First-principles data

ZnS (space group P63mc) (+0.8% biaxial strain in the (11-20) plane) was studied in GLLB-SC, where its calculated lowest direct band-gap energy E_dir equals 3.629 eV. Measurements on unstrained ZnS (sphalerite, F-43m) find a band gap of 3.7 eV (0 K).

Within r²SCAN+D3(BJ)-ATM, AsTaBr₈ (space group P2/m, no. 10) is found to have a heat of formation of -0.9 eV per atom.

Within PET-OMat-S (machine-learned potential), ordered Ta₀.₂₅Nb₀.₇₅N (space group C2, no. 5) (C2 ordering, 38% unlike pairs) is found to have a cell volume per atom of 11 Å³/atom.

sodium sulphate-V (+4.5% biaxial strain in (001), no Poisson relaxation) was studied in WC, where its calculated lowest direct band-gap energy E_dir equals 4.680 eV.